First-principles data

At the ωB97X-D3(BJ) level, the reactant complex of the gas-phase ligand exchange HfH2(CH3O)2 + AlH3 → HfH3(CH3O) + AlH2(CH3O) (singlet) shows a r_Hf–O (bond cleaved in the reaction) of 1.90 Å, a bond order (Mayer) of the Hf–O bond broken on going from reactants to products of 1.10, a r_Al–H (bond cleaved in the reaction) of 1.69 Å, a bond order (Mayer) of the Al–H bond broken on going from reactants to products of 0.55, a d(Hf–H) for the bond formed by the reaction of 2.05 Å and a MBO of the Hf–H bond that forms in the reaction of 0.40.
According to ωB97X-D3(BJ), the gas-phase reaction HfCpCl3 + HOSiH2OSiH2OH → Hf(OSiH2OSiH2OH)CpCl2 + HCl (second reactant: a molecular model of a pair of neighbouring silanols; surface modeled: silica) (remark: the new group bends back onto the metal, which a surface may not allow) has an interatomic distance R(Hf-O) of the newly created bond in the first product of 1.97 Å, a Hf-O Mayer BO (bond formed, product 1) of 0.94 and a charge on Hf in the first product from Hirshfeld population analysis of 0.62 e.
At the B3LYP-D4/C-PCM level, the first TS of the aqueous Hf(OH)₃-OHf(OH)₃ + H₃PO₄ reaction (Hf-O bond breaking, cluster model of HfO₂) (6 further explicit waters, etchant at 1 mol/L, a path on which the metal first binds the new group; at this point: Hf-O forms) shows a d(Hf–O) for the bond to the leaving group of 2.178 Å, a magnitude of the imaginary vibrational frequency of 100 1/cm, a d(Hf–O) of the forming bond of 2.794 Å and a bond angle between the attacking and departing groups of 78 degrees.